DFT results

formula  case  method  remark  result
Y-doped, O-deficient tetragonal Hf₀.₂₅Zr₀.₇₅O₂ (P42/nmc) with Y on 12.5% of cation sites and compensating vacancies on 3.12% of O sites  σ = 0, single SQS configuration, Zr₂₁Hf₇Y₄O₆₂  LDA  not checked against measurements  shortest edge of the pseudocubic cell 5.063 Å; middle edge of the pseudocubic cell 5.066 Å; longest edge of the pseudocubic cell 5.083 Å
electron-attachment-induced cleavage of vapor-phase ScBr₂(NH₂) into neutral ScBr(NH₂) and the atomic bromine anion  -  CCSD(T)//ωB97X-D3(BJ)  not checked against measurements  thermochemical threshold energy at 0 K 1.50 eV